Relaxed structures from a DFT study of interstitial H in amorphous In-Ga-Sn oxide (In:Ga:Sn = 4:1:1)

They can include metastable forms and reference structures, such as a clean host or a free molecule. Learned potentials proposed many of the starting structures, and made any amorphous part.

A periodic cell (Ga10HIn40O95Sn10, charge -1), relaxed in r2SCAN:
156
Lattice="12.4992 0 0 0 12.4992 0 0 0 12.4992" pbc="T T T"
O 7.45 4.891 0.059
In 5.937 10.038 0.085
Sn 3.848 0.179 0.293
O 11.92 8.202 0.54
H 0.556 6.282 0.569
O 7.82 10.69 0.623
In 9.881 7.968 0.676
O 2.897 10.982 0.783
In 3.728 6.676 0.904
O 10.347 11.287 1.03
O 4.864 4.831 1.098
In 7.278 1.38 1.153
In 12.22 10.55 1.266
O 5.546 0.054 1.445
O 1.541 3.347 1.362
O 2.285 8.31 1.369
O 11.206 2.12 1.646
O 7.123 7.273 1.597
Sn 0.667 1.433 1.712
In 3.859 3.081 1.71
In 10.555 4.237 1.757
O 9.652 6.148 1.765
O 2.805 1.126 1.943
O 8.71 3.14 1.928
In 7.077 4.545 2.029
In 0.619 7.252 2.202
O 5.243 9.768 2.201
Sn 8.844 10.906 2.341
O 5.968 2.784 2.495
O 9.351 8.841 2.5
O 0.433 12.073 2.519
O 8.378 0.381 2.592
In 3.051 9.896 2.578
O 12.231 5.082 2.718
O 2.202 5.761 2.676
Ga 5.999 8.187 2.787
O 4.55 7.09 2.877
O 12.336 9.306 2.873
Ga 8.606 7.029 3.126
Ga 1.33 4.061 3.19
In 9.609 1.864 3.393
In 5.584 11.695 3.42
O 0.855 2.192 3.677
O 3.221 3.481 3.701
O 3.451 11.66 3.734
O 7.79 5.38 3.842
O 7.383 10.686 3.785
O 10.167 10.874 3.987
In 3.667 5.63 4.118
In 2.764 1.197 4.182
O 7.115 7.864 4.216
O 10.55 3.7 4.344
Sn 10.963 8.877 4.281
O 10.018 7.069 4.363
O 0.142 7.368 4.362
O 2.574 9.203 4.422
In 12.168 11.768 4.469
O 5.352 0.909 4.591
O 10.97 0.921 4.63
In 6.06 2.852 4.668
In 11.604 5.62 4.676
O 8.137 2.567 4.892
O 5.402 4.874 4.995
O 0.773 4.32 5.202
Ga 6.504 6.373 5.187
In 9.012 4.567 5.541
In 8.544 10.912 5.517
In 11.985 2.485 5.555
O 12.287 9.935 5.622
O 1.351 12.473 5.555
In 2.766 10.889 5.708
In 1.512 8.038 5.755
O 4.978 11.008 5.824
O 9.746 9.208 5.941
O 2.672 6.193 5.952
O 3.373 1.515 6.176
O 5.207 7.389 6.23
O 10.772 5.4 6.547
O 7.864 6.211 6.455
O 7.56 12.473 6.485
Sn 5.101 0.408 6.618
Ga 1.62 4.561 6.818
In 8.397 1.843 6.92
O 5.983 2.236 6.872
O 2.861 9.18 7.041
In 5.197 9.316 7.01
O 10.561 1.907 7.097
In 8.421 8.063 7.081
O 7.316 9.828 7.066
O 0.955 2.656 7.29
O 8.24 3.822 7.293
Ga 4.161 6.205 7.278
Ga 2.086 0.999 7.537
O 0.289 7.844 7.496
In 11.299 9.739 7.556
O 10.131 11.526 7.67
O 3.236 11.915 7.697
O 3.179 4.561 7.795
O 5.619 5.2 7.915
In 4.872 3.257 8.313
In 11.295 6.401 8.287
O 0.606 5.049 8.408
In 7.692 11.575 8.43
Sn 7.535 5.269 8.472
O 9.994 8.258 8.462
O 0.554 0.266 8.569
Sn 10.97 0.655 8.619
O 5.7 12.428 8.573
O 3.302 1.84 8.805
In 1.84 8.775 8.811
O 3.571 7.095 8.882
O 7.216 7.375 8.873
O 8.598 1.044 8.992
Ga 0.362 3.266 9.015
O 5.053 9.708 9.049
O 9.397 5.553 9.121
O 12.405 9.809 9.347
Sn 4.117 11.53 9.555
O 11.494 2.355 9.715
O 6.884 3.646 9.673
In 2.716 5.376 9.838
O 2.525 10.401 10.044
In 5.294 7.908 10.109
In 8.62 8.496 10.139
O 8.194 10.58 10.077
O 4.161 3.816 10.236
O 11.542 6.673 10.391
O 1.509 3.494 10.509
O 11.016 12.352 10.51
Sn 7.978 2.149 10.567
Ga 3.013 2.273 10.605
In 0.738 11.945 10.554
O 1.496 7.917 10.706
O 2.766 0.342 10.888
Sn 12.075 8.557 10.988
In 10.027 5.224 11.062
O 5.696 6.185 11.139
O 9.44 3.254 11.175
O 10.183 9.284 11.403
O 5.002 11.538 11.423
O 6.91 8.53 11.467
In 5.663 4.138 11.621
O 8.914 6.916 11.625
In 9.393 11.342 11.619
In 10.947 1.881 11.857
O 6.492 2.168 11.891
O 2.749 5.625 11.877
In 2.495 9.367 11.947
O 0.502 10.321 11.895
O 8.835 0.86 11.992
O 4.374 8.461 12.091
O 0.335 0.932 12.276
O 3.893 2.168 12.291
O 11.441 4.216 12.298
Ga 7.119 6.733 12.261
In 0.958 4.69 12.383

A periodic cell (Ga10HIn40O95Sn10, charge -1), relaxed in HSE06:
156
Lattice="12.4992 0 0 0 12.4992 0 0 0 12.4992" pbc="T T T"
O 7.425 4.873 0.071
In 5.94 10.059 0.055
Sn 3.828 0.178 0.295
O 11.955 8.22 0.49
In 9.938 7.941 0.644
O 7.756 10.85 0.582
H 0.517 6.269 0.665
In 3.866 6.705 0.752
O 2.91 10.975 0.794
O 10.324 11.245 0.995
In 7.283 1.349 1.134
O 4.811 4.794 1.113
O 2.327 8.288 1.346
In 12.189 10.522 1.256
O 1.538 3.347 1.389
O 5.512 0.098 1.454
O 11.209 2.142 1.626
O 7.056 7.16 1.628
Sn 0.649 1.44 1.714
In 3.853 3.051 1.742
In 10.55 4.254 1.704
O 9.636 6.149 1.729
O 2.769 1.11 1.945
O 8.734 3.164 1.942
In 7.103 4.544 2.054
In 0.679 7.266 2.235
O 5.265 9.751 2.172
O 9.186 8.843 2.334
Sn 8.818 10.897 2.292
O 5.99 2.795 2.51
O 0.366 12.073 2.484
O 8.415 0.391 2.558
In 3.096 9.851 2.567
O 12.18 5.028 2.745
O 2.12 5.736 2.814
O 4.494 7.09 2.817
Ga 5.967 8.155 2.773
O 12.291 9.246 2.839
Ga 8.596 7.066 3.08
Ga 1.3 4.043 3.23
In 9.604 1.886 3.396
In 5.57 11.716 3.394
O 0.837 2.174 3.687
O 3.22 3.437 3.719
O 7.36 10.72 3.744
O 3.472 11.63 3.717
O 7.83 5.406 3.853
O 10.142 10.804 3.943
In 3.692 5.594 4.079
In 2.727 1.159 4.181
O 7.082 7.867 4.201
O 10.046 7.143 4.261
Sn 11.019 8.886 4.343
O 10.543 3.681 4.427
O 0.151 7.373 4.409
O 2.531 9.2 4.407
In 12.134 11.78 4.438
O 5.365 0.886 4.619
O 10.946 0.918 4.63
In 6.062 2.826 4.676
In 11.586 5.628 4.66
O 8.127 2.559 4.896
O 5.431 4.875 4.95
O 0.736 4.302 5.242
Ga 6.511 6.383 5.19
In 8.997 4.575 5.541
In 8.493 10.852 5.468
O 1.35 12.416 5.475
In 11.975 2.473 5.564
O 12.248 9.982 5.628
In 2.758 10.869 5.689
In 1.577 7.971 5.766
O 4.952 10.998 5.853
O 2.718 6.148 5.953
O 9.736 9.212 5.962
O 3.344 1.464 6.172
O 5.216 7.389 6.252
O 10.703 5.54 6.502
O 7.854 6.227 6.471
O 7.649 12.445 6.479
Sn 5.063 0.395 6.63
Ga 1.629 4.537 6.831
In 8.44 1.825 6.906
O 5.957 2.207 6.883
O 2.861 9.175 7.038
In 5.195 9.314 7.026
O 10.59 1.89 7.117
In 8.426 8.059 7.11
O 7.309 9.802 7.065
O 0.98 2.636 7.316
O 8.233 3.803 7.274
Ga 4.18 6.19 7.29
O 0.315 7.859 7.482
Ga 2.12 1.014 7.6
In 11.28 9.759 7.565
O 10.166 11.542 7.745
O 3.232 11.913 7.721
O 3.179 4.55 7.828
O 5.642 5.176 7.899
In 4.898 3.259 8.332
In 11.315 6.427 8.26
O 0.571 5.033 8.377
In 7.734 11.587 8.415
Sn 7.562 5.252 8.455
O 9.981 8.272 8.471
O 5.711 12.366 8.539
O 0.582 0.285 8.608
Sn 11.012 0.658 8.641
O 3.364 1.833 8.833
In 1.829 8.821 8.805
O 3.614 7.064 8.902
O 7.213 7.323 8.939
O 8.571 1.076 8.996
Ga 0.376 3.271 9.027
O 9.426 5.536 9.08
O 5.039 9.673 9.06
O 12.402 9.808 9.327
Sn 4.137 11.504 9.552
O 11.509 2.359 9.723
O 6.912 3.694 9.701
In 2.751 5.36 9.85
O 2.526 10.429 10.046
In 5.31 7.888 10.129
O 8.194 10.577 10.062
In 8.622 8.496 10.157
O 4.197 3.819 10.259
O 11.543 6.713 10.353
O 1.543 3.507 10.5
O 11.031 12.369 10.524
Sn 8.008 2.188 10.57
Ga 3.035 2.279 10.627
In 0.754 11.999 10.599
O 1.495 7.968 10.684
O 2.76 0.364 10.917
In 10.07 5.244 11.011
Sn 12.077 8.585 10.961
O 9.465 3.287 11.181
O 5.546 6.24 11.359
O 10.182 9.285 11.384
O 4.991 11.561 11.416
O 6.93 8.516 11.5
O 8.917 6.892 11.614
In 9.386 11.361 11.594
In 5.663 4.127 11.669
In 10.948 1.89 11.855
O 6.526 2.169 11.886
O 2.691 5.681 11.863
In 2.472 9.392 11.946
O 0.499 10.358 11.891
O 8.873 0.89 11.967
O 4.372 8.547 12.048
O 0.336 0.977 12.276
O 3.907 2.163 12.316
O 11.468 4.259 12.272
Ga 7.138 6.718 12.293
In 0.974 4.702 12.434

A periodic cell (Ga10HIn40O95Sn10, charge -1), relaxed in r2SCAN:
156
Lattice="12.4992 0 0 0 12.4992 0 0 0 12.4992" pbc="T T T"
O 0.104 0.614 0.006
O 11.141 3.967 0.046
In 5.896 10.046 0.014
Sn 3.775 0.225 0.261
O 12.167 6.872 0.374
O 7.698 10.844 0.598
O 4.65 4.885 0.792
In 10.258 7.786 0.831
O 2.858 11.015 0.787
In 3.667 6.721 0.931
O 10.24 11.428 1.098
In 7.237 1.416 1.165
In 12.175 10.873 1.181
O 1.345 3.431 1.284
O 5.464 0.159 1.425
O 2.244 8.366 1.368
In 3.806 3.157 1.62
O 6.864 6.913 1.576
Sn 0.612 1.468 1.779
O 9.486 5.993 1.845
O 2.734 1.205 1.917
O 11.138 2.013 1.896
O 8.671 3.054 1.981
In 7.268 4.656 1.972
In 10.547 4.15 2.054
O 5.299 9.743 2.124
In 0.659 7.236 2.229
O 9.067 8.736 2.317
O 11.811 8.996 2.284
Sn 8.751 10.818 2.317
O 5.943 3.016 2.41
O 2.227 5.768 2.521
In 3.127 9.945 2.574
O 0.495 12.044 2.642
O 8.203 0.32 2.654
Ga 5.975 8.116 2.724
O 12.249 5.178 2.758
O 4.417 7.202 2.913
Ga 1.31 4.085 3.157
Ga 8.601 7.028 3.186
In 5.693 11.76 3.35
In 9.523 1.73 3.445
O 3.192 3.521 3.622
O 0.849 2.218 3.716
O 3.584 11.718 3.7
O 7.387 10.633 3.849
O 7.833 5.348 3.95
O 10.174 10.804 3.905
In 3.645 5.64 4.086
O 7.093 7.825 4.149
In 2.792 1.217 4.173
Sn 11 8.898 4.226
O 10.093 7.1 4.302
O 0.179 7.508 4.324
O 10.613 3.773 4.403
O 2.366 9.395 4.358
O 5.539 0.992 4.503
In 12.173 11.825 4.55
In 6.151 2.969 4.583
O 10.861 0.867 4.761
In 11.696 5.71 4.787
O 8.203 2.614 4.95
O 5.391 4.918 4.985
O 0.877 4.466 5.137
Ga 6.538 6.378 5.223
In 11.958 2.462 5.55
O 12.286 9.955 5.515
In 8.625 10.938 5.541
O 1.409 12.493 5.515
In 9.075 4.614 5.638
In 2.852 10.962 5.714
In 1.587 8.068 5.752
O 5.019 11.043 5.843
O 2.792 6.342 5.855
O 9.795 9.182 5.947
O 3.517 1.363 6.157
O 5.304 7.425 6.267
O 7.559 0.011 6.468
Sn 5.342 0.451 6.497
O 7.901 6.26 6.497
O 10.81 5.527 6.645
O 6.064 2.322 6.844
Ga 1.643 4.241 6.796
In 8.384 1.903 6.991
O 1.012 2.49 6.972
O 2.965 9.184 6.981
In 5.27 9.344 7.016
O 7.373 9.87 7.057
O 10.545 1.997 7.191
Ga 4.174 6.216 7.205
In 8.478 8.099 7.173
O 8.353 3.894 7.422
Ga 2.075 0.961 7.497
O 0.329 7.912 7.51
In 11.348 9.765 7.502
O 3.264 4.504 7.587
O 10.135 11.538 7.562
O 3.065 11.828 7.77
O 5.617 5.222 7.92
In 4.869 3.24 8.299
O 0.77 4.97 8.312
O 0.51 0.147 8.434
In 7.691 11.532 8.442
Sn 7.487 5.331 8.53
In 11.312 6.411 8.461
O 5.687 12.419 8.511
Sn 11.024 0.645 8.59
O 10.076 8.31 8.555
O 3.258 1.848 8.809
In 1.943 8.827 8.758
O 3.539 7.042 8.854
O 7.206 7.514 8.867
O 8.519 0.955 8.979
O 5.028 9.71 9.059
O 9.249 5.783 9.313
O 0.006 9.97 9.259
Ga 12.468 3.726 9.503
Sn 4.09 11.55 9.497
O 6.793 3.557 9.623
In 2.608 5.287 9.671
O 11.773 2.127 9.849
In 5.31 7.88 10.071
O 2.533 10.405 10.091
O 8.26 10.511 10.076
O 4.06 3.884 10.208
O 11.727 5.259 10.306
In 8.684 8.439 10.266
In 0.69 11.833 10.433
Sn 7.898 2.064 10.525
O 10.966 12.257 10.464
Ga 2.878 2.3 10.591
O 1.518 7.958 10.646
O 9.522 3.07 10.728
O 1.464 3.603 10.673
Sn 11.99 8.573 10.745
O 2.584 0.385 10.933
O 5.927 6.118 10.923
In 9.737 5.02 11.238
H 1.89 6.866 11.394
O 4.931 11.578 11.387
In 5.66 4.119 11.529
O 6.911 8.498 11.524
O 10.227 9.287 11.71
In 9.342 11.329 11.665
O 2.289 5.978 11.797
O 9.031 6.931 11.777
In 10.867 1.777 11.889
O 6.455 2.151 11.88
O 0.405 10.143 11.915
O 8.813 0.882 12.02
O 4.324 8.391 12.039
In 2.466 9.408 11.965
O 3.856 2.193 12.232
Ga 7.179 6.698 12.229
In 0.509 4.87 12.342
O 7.568 4.79 12.413

A periodic cell (Ga10HIn40O95Sn10, charge -1), relaxed in HSE06:
156
Lattice="12.4992 0 0 0 12.4992 0 0 0 12.4992" pbc="T T T"
O 11.147 3.965 0.046
O 0.034 0.676 0.054
Sn 3.738 0.231 0.257
O 12.159 6.843 0.435
O 7.672 10.864 0.57
O 4.576 4.878 0.77
In 10.259 7.778 0.809
O 2.877 11.006 0.802
In 3.635 6.721 0.925
O 10.223 11.412 1.078
In 7.247 1.424 1.151
In 12.153 10.877 1.178
O 1.32 3.447 1.309
O 5.446 0.188 1.398
O 2.232 8.37 1.375
In 3.806 3.149 1.632
O 6.867 6.898 1.583
Sn 0.581 1.499 1.801
O 9.487 5.988 1.841
O 2.706 1.214 1.921
O 11.139 2.069 1.999
O 8.677 3.053 1.996
In 7.302 4.654 1.991
In 10.557 4.159 2.058
O 5.284 9.724 2.092
In 0.649 7.248 2.257
O 9.038 8.731 2.254
O 11.809 9.017 2.307
Sn 8.733 10.806 2.274
O 5.947 3.04 2.419
O 2.21 5.789 2.541
O 8.215 0.319 2.619
In 3.136 9.928 2.581
O 0.45 12.062 2.63
Ga 5.97 8.106 2.705
O 12.238 5.18 2.8
O 4.416 7.191 2.892
Ga 1.308 4.103 3.177
Ga 8.608 7.042 3.17
In 5.673 11.788 3.293
In 9.516 1.72 3.45
O 3.188 3.537 3.615
O 0.862 2.223 3.739
O 3.596 11.714 3.692
O 7.335 10.629 3.771
O 10.112 10.782 3.888
O 7.864 5.362 3.959
In 3.662 5.635 4.073
O 7.086 7.822 4.133
In 2.751 1.188 4.175
Sn 11.002 8.919 4.237
O 10.107 7.137 4.272
O 0.182 7.527 4.35
O 2.372 9.404 4.371
O 5.611 0.968 4.513
O 10.625 3.797 4.467
In 12.162 11.833 4.539
In 6.165 2.956 4.581
O 10.867 0.869 4.76
In 11.7 5.73 4.811
O 8.209 2.612 4.951
O 5.415 4.912 4.955
O 0.883 4.489 5.16
Ga 6.554 6.375 5.216
In 11.959 2.46 5.546
O 12.237 9.987 5.513
In 8.526 10.861 5.466
O 1.413 12.452 5.486
In 9.085 4.626 5.651
In 2.868 10.962 5.72
O 2.836 6.353 5.838
In 1.616 8.054 5.758
O 5.019 11.02 5.853
O 9.77 9.196 5.954
O 3.537 1.291 6.134
O 5.326 7.412 6.28
O 7.611 12.482 6.443
Sn 5.376 0.422 6.484
O 7.905 6.264 6.502
O 10.798 5.602 6.656
Ga 1.656 4.213 6.802
O 6.061 2.288 6.86
O 1.046 2.459 6.928
In 8.407 1.893 6.977
O 2.961 9.184 6.992
In 5.271 9.324 7.008
O 7.366 9.848 7.052
O 10.559 1.97 7.189
Ga 4.19 6.199 7.207
In 8.477 8.089 7.192
O 8.349 3.883 7.405
Ga 2.117 0.959 7.521
O 0.341 7.937 7.505
In 11.331 9.771 7.505
O 3.284 4.483 7.569
O 10.155 11.543 7.658
O 3.08 11.812 7.786
O 5.635 5.204 7.914
In 4.885 3.233 8.309
O 0.801 4.945 8.32
In 7.789 11.531 8.407
O 0.544 0.178 8.457
Sn 7.5 5.316 8.522
In 11.303 6.441 8.481
O 5.727 12.333 8.468
Sn 11.069 0.649 8.591
O 10.058 8.323 8.555
O 3.283 1.828 8.836
In 1.934 8.852 8.762
O 3.55 7.007 8.857
O 7.22 7.486 8.891
O 8.479 0.985 8.97
O 5.015 9.643 9.047
O 0.017 9.993 9.242
O 9.256 5.756 9.301
Ga 12.483 3.746 9.523
Sn 4.153 11.474 9.457
O 6.8 3.572 9.631
In 2.623 5.27 9.672
O 11.753 2.16 9.825
In 5.304 7.844 10.085
O 2.548 10.437 10.097
O 8.261 10.514 10.069
O 4.066 3.873 10.208
O 11.73 5.271 10.299
In 8.673 8.448 10.282
In 0.709 11.83 10.429
Sn 7.899 2.082 10.518
O 10.99 12.286 10.469
Ga 2.874 2.294 10.616
O 1.537 8.004 10.648
O 9.508 3.088 10.748
O 1.471 3.609 10.688
Sn 11.983 8.586 10.71
O 2.486 0.438 11.037
O 5.904 6.112 10.961
In 9.759 5.03 11.225
H 1.875 6.884 11.371
O 4.895 11.577 11.367
O 6.897 8.491 11.527
In 5.649 4.117 11.55
In 9.343 11.336 11.647
O 10.212 9.291 11.707
In 10.864 1.787 11.836
O 2.255 5.996 11.771
O 9.023 6.917 11.768
O 6.477 2.164 11.878
O 0.398 10.17 11.913
O 8.823 0.887 11.99
O 4.307 8.392 12.034
In 2.46 9.423 11.971
O 3.877 2.193 12.247
Ga 7.174 6.686 12.239
O 7.542 4.786 12.437
In 0.51 4.875 12.363
In 5.88 10.045 12.495

A periodic cell (Ga10In40O95Sn10), relaxed in r2SCAN:
155
Lattice="12.4992 0 0 0 12.4992 0 0 0 12.4992" pbc="T T T"
In 5.918 10.074 0.016
O 0.141 0.567 0.051
O 12.138 7.186 0.157
Sn 3.76 0.23 0.251
O 7.712 10.926 0.524
In 10.196 7.832 0.82
O 2.86 11.015 0.784
O 4.853 4.846 0.996
In 3.74 6.684 0.961
O 10.276 11.285 1.004
In 7.247 1.367 1.135
In 12.242 10.93 1.249
O 1.38 3.429 1.303
O 5.466 0.115 1.391
O 2.272 8.367 1.368
O 6.886 6.963 1.611
In 3.821 3.128 1.662
Sn 0.633 1.496 1.787
O 11.14 2.062 1.769
O 9.51 6.051 1.767
O 2.741 1.19 1.944
O 8.643 3.092 1.939
In 10.499 4.201 1.942
In 7.092 4.607 1.959
O 5.274 9.761 2.12
In 0.669 7.296 2.197
O 8.934 8.779 2.17
O 11.816 9.025 2.291
Sn 8.756 10.832 2.257
O 5.937 2.86 2.454
O 8.294 0.321 2.594
O 12.231 5.276 2.596
O 2.209 5.801 2.586
In 3.106 9.96 2.579
Ga 5.962 8.162 2.749
O 0.482 12.098 2.726
O 4.437 7.189 2.942
Ga 1.295 4.131 3.147
Ga 8.525 7.056 3.078
In 5.648 11.743 3.324
In 9.536 1.786 3.392
O 0.822 2.244 3.702
O 3.171 3.519 3.651
O 3.558 11.72 3.73
O 7.359 10.624 3.76
O 7.785 5.383 3.861
O 10.146 10.785 3.895
In 3.645 5.624 4.109
O 10.066 7.209 4.12
In 2.732 1.22 4.208
O 7.07 7.861 4.181
O 10.59 3.803 4.299
O 0.177 7.528 4.32
Sn 11.045 8.933 4.255
O 2.392 9.352 4.369
O 5.663 0.899 4.55
In 6.125 2.903 4.617
In 11.607 5.749 4.642
In 12.143 11.868 4.634
O 10.862 0.935 4.726
O 8.201 2.599 4.916
O 5.39 4.875 4.973
O 0.772 4.495 5.079
Ga 6.47 6.391 5.192
In 11.975 2.527 5.527
In 8.988 4.609 5.514
In 8.533 10.818 5.47
O 12.292 9.989 5.556
O 1.426 12.473 5.562
In 2.868 10.928 5.723
In 1.594 8.023 5.757
O 5.045 10.982 5.849
O 2.73 6.227 5.906
O 9.83 9.173 5.986
O 3.58 1.331 6.139
O 5.204 7.381 6.257
O 10.543 5.806 6.404
Sn 5.382 0.397 6.517
O 7.798 6.223 6.475
O 7.638 12.453 6.463
O 1.147 2.473 6.812
Ga 1.6 4.304 6.768
In 8.455 1.865 6.944
O 6.072 2.291 6.874
O 2.938 9.151 6.999
In 5.301 9.291 7.015
In 8.558 7.99 7.145
O 7.42 9.775 7.071
O 10.614 1.997 7.188
O 8.382 3.857 7.337
Ga 4.11 6.197 7.283
Ga 2.107 0.954 7.471
O 0.31 7.894 7.498
In 11.352 9.736 7.57
O 10.209 11.536 7.669
O 3.078 4.602 7.839
O 3.113 11.819 7.768
O 5.571 5.176 7.916
O 0.275 4.792 7.969
In 4.795 3.236 8.271
In 11.267 6.306 8.264
In 7.809 11.517 8.41
O 0.558 0.143 8.473
Sn 7.493 5.255 8.454
O 5.76 12.355 8.503
Sn 11.086 0.679 8.623
O 10.143 8.207 8.589
O 3.271 1.831 8.808
In 1.908 8.811 8.763
O 3.596 7.103 8.922
O 7.223 7.422 8.877
O 8.587 0.976 8.972
O 5.066 9.692 9.049
O 9.285 5.692 9.208
O 12.453 9.845 9.393
Ga 12.453 3.822 9.494
Sn 4.139 11.509 9.476
O 6.859 3.601 9.637
O 11.812 2.191 9.89
In 2.827 5.463 10.022
O 8.337 10.474 10.046
In 5.372 7.9 10.089
O 2.54 10.389 10.095
O 4.135 3.843 10.246
O 11.787 5.473 10.247
In 8.694 8.401 10.215
Sn 7.955 2.088 10.514
In 0.737 11.851 10.48
O 11.041 12.283 10.498
Ga 2.887 2.334 10.581
O 1.507 3.736 10.57
O 1.47 7.842 10.58
O 9.561 3.104 10.826
O 2.568 0.425 10.955
Sn 12.188 8.596 11.029
O 5.734 6.162 11.111
In 9.814 5.079 11.166
O 4.916 11.578 11.369
O 6.958 8.512 11.52
In 5.711 4.098 11.564
O 10.357 9.164 11.551
In 9.388 11.344 11.601
O 9.017 6.925 11.721
In 10.913 1.792 11.919
O 6.486 2.122 11.85
O 8.862 0.879 11.99
In 2.55 9.359 11.96
O 0.519 10.176 12.008
O 2.464 5.819 12.053
O 4.393 8.434 12.066
O 3.847 2.209 12.253
In 0.641 4.922 12.348
Ga 7.169 6.706 12.257
O 7.563 4.821 12.427
O 11.262 4.108 12.481
